Simulation summary

With LDA, we obtain for monoclinic VSnSe4 (P2/m, monoclinic) a net magnetization of 0.1 μB per atom.
With HSEsol, we obtain for rhombohedral NiSnBr6 (R3, rhombohedral) a net magnetization of 0.2 μB per atom.
With PBE, we obtain for monoclinic RuCoSi2 (P2_1, monoclinic) a net magnetization of 0.2 μB per atom.
Calculations on an isolated sheet of monoclinic SnNbVS6 (Cm, monoclinic) (1 layer) with PBE yield a net magnetization of 0.1 μB per atom.
With PBE, we obtain for the (110) surface of Fe2PtPd (Pmmm) (4.3 Å film) a net magnetization of 1.7 μB per atom.
Calculations on an isolated sheet of trigonal Mn2VSbTe5 (P3m1, trigonal) (2 layers) with LDA yield a net magnetization of 1.3 μB per atom.
Calculations on LaEuP2O8 (I-4m2) with PBEsol yield a net magnetization of 0.5 μB per atom.
With rev-vdW-DF2, we obtain for an isolated sheet of trigonal FeI2 (P-3m1, trigonal) (4 layers) a net magnetization of 1.3 μB per atom.
Calculations on the (001) surface of CoCu3 (Cmcm) (5.3 Å film) with r²SCAN yield a net magnetization of 0.5 μB per atom.
Calculations on cubic CoNiSi (F-43m, cubic) with PBE yield a net magnetization of 0.4 μB per atom.
Calculations on trigonal FeCoNi (11-20) (P3m1, trigonal) (5.0 Å film) with PBE yield a net magnetization of 1.8 μB per atom.
With HSE03, we obtain for beta-Mn2V2O7 (C2/m) a net magnetization of 0.9 μB per atom.